According to DFT (PBE), MgCr2O4 in Fd-3m (remark: not the ground state) has a maximum local spin moment of 2.453 Bohr magnetons. Experiment gives MgCr2O4 (Fd-3m) an ordered moment of 2.63 μB (for Cr, 4.2 K).